Simulation summary

At the PET-OMat-S (machine-learned potential) level, CrSnO2 (P63/mmc) shows a lowest optical phonon at the zone centre (negative if imaginary) of 40.84 cm⁻¹.